First-principles data

Pb7 Pd1 in I4/m, No. 87 by DFT (r2SCAN) → net magnetization 0.0 μ_B/atom
C₅H₁₀O₃Se₂ in P1, No. 1 by r2SCAN+D4 → net magnetization 0.0 μ_B/atom
PdSbO4 in Cmmm by DFT (r2SCAN) → net magnetization 0.0 μ_B/atom
Ba4 Ni1 O12 Re2 in R3m, No. 160 by r2SCAN+U (remark: the magnetic order is undecided) → net magnetization 0.1 μ_B/atom